{"compound": "VFeNiGa", "space_group": "I-4m2", "method": "r²SCAN", "volume per atom [Å^3/atom]": 12.0}
{"compound": "Zr2Ni6Cu", "space_group": "C2/m", "method": "r²SCAN", "width of the energy range where the principal components of Re ε differ in sign [eV]": 0.00, "average interband dielectric loss factor ε″ over the 800–2500 nm band": 57}
{"compound": "C15H19ClN2OS", "space_group": "P-1", "method": "r2SCAN+rVV10", "hole effective mass at 2° from [1−10] [mₑ]": 34}
{"compound": "C13H20O3", "space_group": "P-1", "method": "HSE", "theoretical minimum vertical gap between the valence and conduction bands [eV]": 5.17, "theoretical Eg^SOC [eV]": 5.11}
{"compound": "Ag8TeBr6", "space_group": "R-3", "method": "r2SCAN+rVV10", "energy above the convex hull [meV/atom]": 42, "cohesive energy of the solid [eV per atom]": 2.78, "ρ [g/cc]": 6.64, "formation enthalpy with spin-orbit coupling [eV per atom]": -0.320}
{"compound": "Mg3InGa12", "space_group": "P4/mmm", "method": "r²SCAN", "Vzz at the In nucleus [×10²¹ V/m²]": 4.37, "EFG asymmetry parameter η at the In site": 0.00, "In quadrupolar coupling constant CQ (absolute value) [MHz]": 81.6, "highest nuclear quadrupole resonance frequency of indium [MHz]": 13.6}
{"compound": "Na5TeO6", "space_group": "C2/m", "method": "r²SCAN", "net μ_spin (SOC) [μB per formula unit]": 1.00}
{"compound": "Bi2InRhO6", "space_group": "P21/c", "method": "r2SCAN shifted to the HSE06 gap", "theoretical onset–gap separation (E_onset − E_gap) [eV]": 0.06, "photon energy hν at the 10 per micron onset of direct absorption [eV]": 2.80, "α_direct at λ = 589 nm [per μm]": 0.00, "maximum theoretical PV efficiency for a 0.5-micrometer-thick absorber (direct absorption only) [%]": 16.0}
{"compound": "Mn4BiSb3", "space_group": "Pmm2", "method": "r²SCAN", "Sb 5s electron count per atom (filled states)": 1.8, "Sb 5s-band center vs. EF (occupied states) [eV]": -9.69, "Sb 5p electron count per atom (filled states)": 3.9, "Sb 5p-band center vs. EF (occupied states) [eV]": -3.18}
{"compound": "MoAt3", "space_group": "P63/mcm", "method": "r2SCAN+rVV10", "modulus of the Mo atomic spin moment with SO coupling [μ_B]": 2.21}
{"compound": "MnFe2", "space_group": "I4/mmm", "method": "r²SCAN", "Vzz at the Mn nucleus [×10²¹ V/m²]": 0.05, "EFG asymmetry parameter η at the Mn site": 0.00, "Mn quadrupolar coupling constant CQ (absolute value) [MHz]": 0.407, "highest nuclear quadrupole resonance frequency of manganese [MHz]": 0.122, "Vzz at the Fe nucleus [×10²¹ V/m²]": 2.38, "EFG asymmetry parameter η at the Fe site": 0.00}
{"compound": "Tl2VI4Br2", "space_group": "C2/m", "method": "r2SCAN+U+rVV10", "modulus of the V atomic spin moment with SO coupling [μ_B]": 1.26, "net μ_spin (SOC) [μB per formula unit]": 1.03}